First-principles data

compound & symmetry & system & theory & remark & average electron effective mass [m0] & measured \\
\hline
AuNa3S2 & R32 & using the Ag3AuS2 cell parameters & DFT (r2SCAN) & - & 0.62 & - \\
titania(B) & - & +0.5% [100] uniaxial strain & GFN1-xTB (tight binding) & doubtful & 2.46 & unstrained TiO2 (anatase, I41/amd): electron mass 1 m_e (single crystal) \\
Sc2CF2 & R-3m & - & rev-vdW-DF2 & - & 0.66 & - \\
gallium(II) oxide & P41212 & - & DFT (r2SCAN) & - & 0.79 & - \\